Computed values

Within r²SCAN, Mn on Ga's site next to Si on Ga's site in wurtzite GaN in P63mc (charge 0, Cs symmetry, local vibrational mode: the 2nd highest of 8) (remark: may lie within the host's longitudinal optical band) is found to have a KE(N)/KE(mode) for N at 1.78 Å from defect Si (higher ratio of 2 such atoms) of 0.37, a KE(defect Si)/KE(mode) of 0.23, a KE(N)/KE(mode) for N at 1.78 Å from defect Si (lower ratio of 2 such atoms) of 0.14 and a vibration angle of the defect's Si atom with respect to the c-axis of 84 deg. P on In's site in zinc-blende InP in F-43m (charge +1, Td symmetry, local vibrational mode: the 2nd highest of 4, mostly of atoms other than the defect's P, 3-fold degenerate, in a phonon gap) was studied in r²SCAN (remark: the structure changed as it relaxed; the cell may be too small), where its fraction of the mode's kinetic energy on one P atom 2.35 Å from the defect P (largest among 3 such atoms) equals 0.24, its modal kinetic energy fraction (one P at 2.36 Å from the defect P) equals 0.22, its E$_{kin}$(atom)/E$_{kin}$(mode) for P at 2.35 Å from the defect P (rank 2 of 3 such atoms, largest share first) equals 0.20 and its mode kinetic energy fraction on the 3rd largest contributor of the 3 P neighbours 2.35 Å from the defect's P equals 0.19.